| Formula | Case | Functional | Remark | Result |
|---|---|---|---|---|
| bare Cu(111) | reaction C4H9S* + H2 → BuSH + H* at a full inhibitor layer of butanethiol (bound by BuSH → C4H9S* + ½ H2; 6.1 per nm²), 1.48 nm² cell | RPBE//r²SCAN+rVV10 | r2SCAN+rVV10 missed its lab check on layers' densities and losses; a higher saddle may lie on the way | energy of the transition state with respect to the separated reactants 1.44 eV; highest barrier measured from an on-path minimum 0.60 eV |
| bare (110) face of molybdenum | reaction [S]* + Mo(CO)6 → [S]Mo(CO)5* + CO at a full inhibitor layer of benzenethiol (bound by PhSH → C6H5* + S* + ½ H2; 2.0 per nm²), supercell area of 1.54 nm² | optB88-vdW//r²SCAN+rVV10 | not checked against measurements; an unconfirmed saddle | energy of the transition state with respect to the separated reactants 0.08 eV; ΔE‡ (from the adsorbed state) 0.66 eV |
| a-Si₃N₄ with an areal density of 4.3 per nm² for NH₂ and 4.3 per nm² for NH | reaction N-H* + MoCl5 → N-MoCl4* + HCl at a full inhibitor layer of 1,2,4-triazole (bound by triazole + NH2* → C2H2N3* + NH3; 3.4 per nm²), less one molecule per cell,, supercell area of 1.16 nm² | optB88-vdW//r²SCAN+rVV10 | not checked against measurements; an unconfirmed saddle; its edge-sharing tetrahedra may be unusually reactive; one patch of a glass that a learned potential made; the slab has a lower form | energy of the transition state with respect to the separated reactants -0.19 eV; ΔE‡ (from the adsorbed state) 1.47 eV; ETS(inhibited) − ETS(uninhibited), each at its best site 0.83 eV |
| bare (110) face of tungsten | reaction Hf(NMe2)4 → C8H23HfN4* + H* (by C-H scission; Hf(NMe2)4 = tetrakis(dimethylamido)hafnium) at a full inhibitor layer of ethanol (bound by EtOH → C2H5O* + ½ H2; 6.7 per nm²), supercell area of 1.48 nm² | rev-vdW-DF2//r²SCAN+rVV10 | not checked against measurements; an unconfirmed saddle; the inhibitors move aside, over an unknown barrier | energy of the transition state with respect to the separated reactants 1.76 eV; ΔE‡ (from the adsorbed state) 2.37 eV; ETS(inhibited) − ETS(uninhibited), each at its best site 4.80 eV |
| amorphous SiO₂ surface bearing 4.1 OH groups per nm² | reaction [CHO2]* + MoO2Cl2 → Cl* + [CHO2]MoO2Cl at a full inhibitor layer of HCOOH (bound by HCOOH + OH* → CHO2* + H2O; 4.1 per nm²), supercell area of 1.45 nm² | ωB97M-V//r²SCAN+rVV10 | not checked against measurements; an unconfirmed saddle; one patch of a glass that a learned potential made; the slab has a lower form | energy of the transition state with respect to the separated reactants 0.82 eV; ΔE‡ (from the adsorbed state) 1.83 eV |
| amorphous Al₂O₃ surface bearing 7.2 OH groups per nm² | reaction O-H* + MoCl5 → O-MoCl4* + HCl at a full inhibitor layer of butylsilane (bound by SiH3(nBu) + H* → SiC4H11* + H2; 2.7 per nm²), supercell area of 1.11 nm² | rev-vdW-DF2//r²SCAN+rVV10 | not checked against measurements; an unconfirmed saddle; one patch of a glass that a learned potential made; the slab has a lower form | energy of the transition state with respect to the separated reactants 0.28 eV; ΔE‡ (from the adsorbed state) 1.16 eV; ETS(inhibited) − ETS(uninhibited), each at its best site 1.29 eV |
| bare Ru(0001) | reaction [C4H9S]* + Ru(dmpd)2 → dmpd* + [C4H9S]Ru(dmpd) (Ru(dmpd)2 = bis(2,4-dimethylpentadienyl)ruthenium) at a full inhibitor layer of butanethiol (bound by BuSH → C4H9S* + ½ H2; 5.7 per nm²), less one molecule per cell,, 1.57 nm² cell | optB88-vdW//r²SCAN+rVV10 | not checked against measurements; from a constrained structure, not a true saddle | energy of the transition state with respect to the separated reactants 5.53 eV; ΔE‡ (from the adsorbed state) 6.40 eV |
| hydrogenated amorphous silicon (a-Si:H) containing 10% hydrogen (H₁₂Si₁₀₈ supercell) | reaction Si-Si + H2O → Si-OH + H-Si of one molecule with one Si-Si bond, one typical site, d(Si–Si) = 2.34 Å, attacked Si bound to 4 Si, leaving Si to 4 Si, ∠(attacked–leaving–neighbor) = 106°, 106°, 109° | r²SCAN+rVV10 | barely checked against measurements; a learned potential made the glass; other bonds change too; some cells of the glass have a lower form; probably about 0.2 eV too low, to judge by coupled cluster on molecules; the highest of 2 saddles; a higher saddle may lie on the way | transition-state energy relative to the gas-phase molecule and pristine glass 1.97 eV |
| hydroxylated m-ZrO₂(1̄11), bridging OH coverage 4.5 nm⁻² | reaction O-H* + MoOCl4 → O-MoOCl3* + HCl, supercell area of 1.33 nm² | r²SCAN+rVV10 | this method missed its lab check on barriers; a lower path may exist | energy of the transition state with respect to the separated reactants -2.01 eV |
| OSG network (SiCOH) of composition Si₂₂C₂₂O₃₃H₆₆ with as many CH3 groups as silicon atoms | reaction Si-CH3 + HF → Si-F + CH4 of one molecule with one Si-CH3 bond, 3 typical bonds, averaged | r²SCAN+rVV10 | barely checked against measurements; the glass is a bond-switching model; probably about 0.2 eV too low, to judge by coupled cluster on molecules | transition-state energy relative to the gas-phase molecule and pristine glass 1.41 eV; energy barrier relative to the most stable pre-reaction complex at the bond 1.91 eV |
| amorphous HfO₂ surface bearing 6.7 OH groups per nm² | reaction Hf(NMe2)4 → HfC8H24N4(H)* (in which the surface's O-H bond parts, with what it took from the surface in brackets; Hf(NMe2)4 = tetrakis(dimethylamido)hafnium) at a full inhibitor layer of ethanol (bound by EtOH + OH* → C2H5O* + H2O; 5.9 per nm²), supercell area of 1.19 nm² | ωB97M-V//r²SCAN+rVV10 | not checked against measurements; one patch of a glass that a learned potential made | energy of the transition state with respect to the separated reactants 1.37 eV; ΔE‡ (from the adsorbed state) 2.34 eV; ETS(inhibited) − ETS(uninhibited), each at its best site 4.01 eV |
| bare (0001) face of cobalt | reaction [C6H5N]H* + Ru(EtCp)2 → [C6H5N]Ru(EtCp)* + EtCpH (Ru(EtCp)2 = bis(ethylcyclopentadienyl)ruthenium) at a full inhibitor layer of aniline (bound by aniline → C6H6N* + ½ H2; 2.0 per nm²), supercell area of 1.47 nm² | r²SCAN+rVV10 | not checked against measurements | energy of the transition state with respect to the separated reactants 1.79 eV; ΔE‡ (from the adsorbed state) 2.66 eV; reaction energy to the adsorbed products, relative to the separated reactants 1.77 eV; reaction energy from the separated reactants to the separated products 0.43 eV |
| bare TiN(100) surface | reaction IiPr → C9H15N2* + H* (by C-H scission, on the surface's metal atoms; IiPr = 1,3-diisopropylimidazol-2-ylidene), supercell area of 1.16 nm² | rev-vdW-DF2//r²SCAN+rVV10 | r2SCAN+rVV10 missed its lab check on barriers | energy of the transition state with respect to the separated reactants 0.13 eV |